Calculated properties

Task: estimate the r2SCAN result for neutral V_Pd in Al₄Pd₄Ca₃ (space group I-42m) (33-atom simulation cell).
Answer: density of states within about 0.4 eV of the Fermi level 0.438 states/eV per atom

Q: What does PBEsol give for Si_Ge (3-fold site) in FeUGe (space group P2₁/m) (site fraction 1/8)?
A: The density of states within about 0.4 eV of the Fermi level is 1.480 states/eV per atom, the spin polarisation near the Fermi level is 30.55 %, the net spin moment of the cell is 6.604 μB and the largest spin moment on one atom is 1.369 μB.

Task: estimate the HSE06 result for Pd₂La₂SiGe₃ (space group Amm2).
Answer: formation energy -0.95 eV/atom

Task: estimate the DD-PBE0 result for TiSi₇C₈ (space group Cm).
Answer: calculated widest gap near the Fermi level 2.439 eV and calculated gap between filled and empty levels 2.439 eV

Q: What does LDA give for a (100) thin film of Sn₃ScMg₂ (film thickness ca. 9 Å, Miller indices {110} referred to the underlying tetragonal lattice)?
A: The work function is 4.07 eV.

Task: estimate the HSE06 result for Rb2Zn3S4 (space group Ibam).
Answer: calculated widest gap near the Fermi level 3.849 eV and calculated gap between filled and empty levels 3.849 eV

Q: What does PET-OMat-S (machine-learned potential) give for In₄RhSc₅ (space group P4/mmm)?
A: The bulk modulus is 73 GPa.

Q: What does PBEsol give for neutral V_S (next to 2 Pb and 4 Sn) in Sn₂Pb₂S₃Te (space group P-1) (pure-element reservoirs, 32-atom supercell)?
A: The formation energy is 2.06 eV.

Task: estimate the HSE06 result for neutral Heᵢ in Zn₂Mg₂CsAs₃ (space group Pmmm) (32-atom simulation cell).
Answer: calculated widest gap near the Fermi level 1.492 eV and calculated gap between filled and empty levels 1.492 eV

Task: estimate the PBEsol result for Ca₂GeP₂ (space group Cmc2₁).
Answer: lowest optical phonon at the zone centre (negative if imaginary) 63.21 cm⁻¹

Task: estimate the r2SCAN result for Y8AuGe5 (space group I-4).
Answer: lattice constant a 8.825 Å and lattice constant c 8.909 Å

Task: estimate the HSE06 result for the (010) surface of BeCd2SeTe2 (space group Imm2) (4.3 Å film).
Answer: surface energy 0.22 J/m2

Q: What does LDA give for Ca substituting for Fe in FeSi2 (space group P4/mmm) (1 in 8) (remark: doubtful: it includes the strain energy of another functional's geometry)?
A: The substitution energy is 5.81 eV.

Task: estimate the rMS-RPBEl result for Bi₃Se₄ (space group R-3m).
Answer: density of states within about 0.4 eV of the Fermi level 0.358 states/eV per atom

Task: estimate the HSE06 result for the InAgSe₂(11-20) surface (space group R3m) (4.3 Å thick film) (remark: doubtful: this k-mesh is coarse for a metal).
Answer: electron affinity 3.72 eV

Task: estimate the AM05 result for neutral V_In in InNi₂PdSb (space group P3m1) (30-atom simulation cell).
Answer: density of states within about 0.4 eV of the Fermi level 0.615 states/eV per atom

Q: What does mBEEF give for the LaMg₈(110) surface (space group I4/mmm) (13.6 Å thick film) (remark: doubtful: it includes the strain energy of another functional's geometry)?
A: The surface energy is 0.80 J/m2.

Task: estimate the SOGGA11 result for F_O (site 4 of 8) in TiNb₂HfO₈ (space group Pm) (site fraction 1/16) (remark: doubtful: it includes the strain energy of another functional's geometry).
Answer: substitution energy 0.95 eV

Q: What does r2SCAN give for the (010) surface of Ag5Sn (space group C2/m) (8.8 Å film)?
A: The surface energy is 0.92 J/m2.

Task: estimate the HSE06 result for Ta substituting for W in WMn2Si (space group Fm-3m) (1 in 8).
Answer: substitution energy -0.34 eV

Q: What does r2SCAN give for neutral Pt_Y in PtY₂N₂ (space group I4/mmm) (25-atom simulation cell)?
A: The density of states within about 0.4 eV of the Fermi level is 0.330 states/eV per atom.

Task: estimate the HSEsol result for the Ag₂RhZr(100) surface (space group I4/mmm) (5.7 Å thick film).
Answer: calculated band gap 0.00 eV

Task: estimate the PBEsol result for WTiSiC3 (space group P3m1).
Answer: formation energy 0.14 eV/atom

Task: estimate the TM result for the Ir₂Ti(010) surface (space group Cmmm) (11.8 Å thick film).
Answer: calculated band gap 0.00 eV

Task: estimate the r2SCAN result for Sr₂Ba₂P₂O (space group I4/mmm).
Answer: hole mass (harmonic mean over directions) 0.357 m_e, shear modulus (Hill average) 31.53 GPa, Young's modulus (Hill average) 78.24 GPa, elastic constant C11 109.0 GPa, elastic constant C12 23.47 GPa and elastic constant C13 23.82 GPa

Q: What does PET-MAD-S 1.6 (machine-learned potential) give for Zn₄HgSeTe₄ (space group Cm) (remark: without LO-TO splitting)?
A: The highest zone-center phonon is 205 cm-1.

Task: estimate the mBEEF result for the (010) surface of CdHgSe2 (space group Cm) (10.8 Å film) (remark: doubtful: it includes the strain energy of another functional's geometry).
Answer: surface energy 0.22 J/m2

Task: estimate the PBEsol+DMFT result for Co₃Mn (space group P-6m2).
Answer: largest lasting moment of a d shell in the paramagnet 0.564 μB and largest instantaneous moment of a d shell 2.119 μB

Task: estimate the BEEF-vdW result for the Al₂Co₃Ti₅(101) surface (space group P4/mmm) (11.3 Å thick film) (remark: doubtful).
Answer: work function 3.98 eV

Q: What does HSE03 give for the Sn₂CuLa₈(010) surface (space group P-1) (12.9 Å thick film) (remark: doubtful: it includes the strain energy of another functional's geometry)?
A: The surface energy is 0.88 J/m2.

Task: estimate the LDA result for Ir₈Nb₂PbMg₅ (space group Cmmm) (dopant pair: middle) (remark: doubtful: the average over energy may be far from the value at the Fermi level itself, and can even change the other way).
Answer: density of states within about 0.4 eV of the Fermi level 0.417 states/eV per atom

Q: What does LDA give for neutral Nᵢ in AlGaNP (space group Pmn2₁) (32-atom simulation cell) (remark: doubtful: the moment doesn't fit the electron count, so bands are partly filled on this k-mesh)?
A: The net spin moment of the cell is 0.757 μB and the largest spin moment on one atom is 0.420 μB.